Calculated properties

| Compound | Space group | Case | Method | Remark | Result |
|---|---|---|---|---|---|
| ordered Ga0.5Al0.5Sb | #115 | substitutional Pt on the Al site, alloy with ordered site occupancies | DD-RSH-CAM | spin-orbit coupling matters here, and is left out; may be too deep; less sure for a partly filled d or f shell | transition level ε(0/-1) measured from the VBM 0.47 eV; transition level ε(0/-1) measured down from the CBM 0.69 eV |
| Pca2_1 Hf0.5Zr0.5O2:(Al,Sc) with 3.12% Al and 3.12% Sc on the cation sublattice and 1.56% charge-compensating V_O on the O sublattice | - | zero stress, one Hf15Zr15AlScO63 special quasirandom structure (SQS) | r²SCAN+rVV10 | - | average polar anion displacement relative to the fluorite structure 0.251 Å |
| monoclinic ZrO2 | P21/c | Sc on Zr's site next to interstitial H, charge +1, spin 1/2, about C1 symmetry, nucleus: Zr with 7 O at 2.02 to 2.29 Å, 2.18 Å from the atom with the most spin | PBEsol on HSE06 geometries | a lower, rearranged state exists; the isotropic part is numerically unsure by about 3 MHz; the isotropic part lacks core polarization | isotropic component of the ⁹¹Zr hyperfine tensor 7.38 MHz |
| m-hafnium dioxide | - | In-H pair (In_Hf–H_i), charge -1, spin 1/2, about C1 symmetry, nucleus: O with 4 Hf at 2.12 to 2.28 Å, 2.14 Å from the atom with the most spin | PBEsol on HSE06 geometries | this charge is never the stable one | a_iso(¹⁷O) -0.32 MHz; A_dip(¹⁷O) (A∥ = A_iso + 2A_dip) -5.98 MHz; atomic spin population (Voronoi partitioning) 0.076 electrons |
| bare (1-102) surface of α-Al2O3 | - | Br atom (bonded to Al of the surface; accepting an H bond from O) of reacted HBr (split into Br (on Al) and H (on O)), surface coverage 0.82 nm⁻² | HSE06 ΔSCF on r²SCAN+rVV10 geometries | not checked against measurements; other products may be lower | EB(Br 3d5/2) − EB(Br 3d5/2, Br bonded to H in HBr gas) -3.58 eV |
| amorphous phase of In-Ga-Zn-O with 3:2:1 cation stoichiometry | - | O atom (neighbours Ga at 1.82 Å (which has 4 O), Zn at 1.95 Å (4 O), In at 2.10 Å (6 O); 3.83 Å from the defect) at an O vacancy holding one H (charge -1; as H on metal; the missing O was bonded to 1 In and 2 Ga; nearest metals Ga at 1.8 Å, In at 2.4 Å, Ga at 2.8 Å, In at 3.4 Å and Ga at 3.5 Å) | r²SCAN ΔSCF | not checked against measurements; a learned potential made the glass; it may ionize in a larger cell; metals trap two of the electrons, and in HSE06 such forms are almost never as stable as charge +1; without the cell's charged background, about 0.2 eV higher per unit of positive charge | O 1s core-level shift (CLS) from the mean O binding energy in the pristine film 0.08 eV |
| bilayer of GaSe-type Ga2SeTe (Te-Ga-Ga-Se from the bottom) on ZrSe2 in AbC BccB stacking | - | anion positions in capital letters, lowest plane first, strained to remove the lattice mismatch | rev-vdW-DF2 | not checked against measurements; rough, as the gap is nearly or fully closed | electrostatic potential difference (vacuum above minus vacuum below) -8.8 mV; ω_shear (rigid layers) 11.4 cm-1; interlayer breathing mode frequency in the rigid-layer approximation 27.7 cm-1 |
| missing O atom near the interface of amorphous HfO2 with amorphous In2O3 | - | 3.7 Å deep in the a-In2O3 layer measured from interface 1, bonded to 3 In | DFT (r2SCAN) | one site in one model; shallow levels aren't counted; a lower structure may be missing | charge state stable throughout the band gap of amorphous In2O3 2 e |
| a-InGaO (In:Ga = 2:1) | - | In atom (bonded to 6 O at 2.10 to 2.31 Å), quenched, defect-free, sample ID 8 | r²SCAN with semicore states | such values missed their lab check, which had only other elements; a learned potential made the glass | C_Q(¹¹⁵In) -161 MHz |
| thermal ALD of NiAl on Al/Ni-terminated NiAl(110) from Ni(tmeda)Cl2, then Al(CH3)3 | - | doses: 10 Pa for 2 s then 100 Pa for 10 s, with 5 s purges, tmeda: tetramethylethylenediamine | a mean-field microkinetic model on rev-vdW-DF2 (worse than guessing on published processes) | this model missed its lab check; the model has no sink for the precursor's carbon, so any that stays limits growth; no growth of NiAl, with solid C favoured; that may be false, as this functional puts deposition too far uphill | net Al GPC at 400 °C 0.59 atoms/nm²; net Ni GPC at 400 °C 0.00 atoms/nm² |
| amorphous In-Ga oxide (In:Ga = 3:1) | - | In atom (bonded to 5 O and 1 H; to 5 O without the defect; 2.00 Å from the defect) at an O vacancy holding one H (charge +1; as H on metal; the missing O was bonded to 3 In; nearest metals In at 2.2 Å, In at 2.5 Å, In at 2.6 Å, In at 2.8 Å and Ga at 3.0 Å) | HSE06 on r²SCAN geometries | such values missed their lab check, which had only other elements; a learned potential made the glass | C_Q(¹¹⁵In) -194 MHz |
| Co interstitial in a-La2Hf2O7 | - | charge +1 e, most stable site in each amorphous cell, cell-averaged | DFT (r2SCAN) | a learned potential made the glass | atoms-in-molecules (AIM) charge on Co 0.77 e; total magnetisation 2 μ_B |